Task: estimate the derived from the RPA on the spins' coupling (on r2SCAN+U's orbitals) result for ferrous pyrophosphate (space group P21/c) (remark: too small to rank the orders).
Answer: energy gain of the best antiparallel spin arrangement over parallel alignment in the random phase approximation 2 meV per magnetic atom